Calculated properties

At the PBEsol level, an interstitial Al atom in InP (net charge: +2, unpaired electrons: 1) shows a distance between Al and its 4 nearest P neighbours of 2.46 Å, a harmonic aluminum–phosphorus stretch constant for the 4 closest phosphorus atoms of 3.0 eV/Å², a distance between Al and its 6 nearest In neighbours of 3.14 Å and a harmonic aluminum–indium stretch constant for the 6 closest indium atoms of 2.0 eV/Å².